[DFT (r2SCAN)] SrPdN (space group P4₂/mmc): states at the Fermi level per eV per atom of its element (Sr 4d) = 0.14, states at the Fermi level per eV per atom of its element (Pd 4d) = 0.47, states at the Fermi level per eV per atom of its element (N 2p) = 0.53
[DFT (r2SCAN)] CaMgSc₄O₈ (space group R3m): hole mass (in the ab plane) = 4.7 m_e, hole mass (along c) = 1.5 m_e
[DFT (r2SCAN)] Ir₆Ga₃Sn₂B₂ (space group P-62m): bulk modulus = 208 GPa
[r2SCAN+rVV10] CsErS₂ (space group P6₃/mmc): distance to the next valence band = 0.00 eV
[DFT (r2SCAN)] ScZrCuGa (space group F-43m): mean Bader basin volume (Sc) = 11.6 Å³, mean Bader basin volume (Zr) = 16.8 Å³, mean Bader basin volume (Cu) = 19.8 Å³, mean Bader basin volume (Ga) = 23.7 Å³
[r2SCAN+rVV10] C₁₅H₉BrCl₂O (space group P-1): gap slope with pressure = -133 meV/GPa, calculated gap slope with log volume = 1.69 eV, calculated least direct gap slope with log volume = 1.66 eV, hydrostatic bulk modulus = 12.7 GPa
[DFT (r2SCAN)] Ca₄N₂ClF (space group R-3m): mean Bader basin volume (Ca) = 12.9 Å³, mean Bader basin volume (N) = 20.3 Å³, mean Bader basin volume (Cl) = 27.9 Å³, mean Bader basin volume (F) = 16.5 Å³
[hybrid DFT (HSE06)] C₂H₁₂GaN₂O₁₁P₃ (space group Cc): calculated least direct gap = 7.03 eV, calculated band gap with spin-orbit coupling = 7.00 eV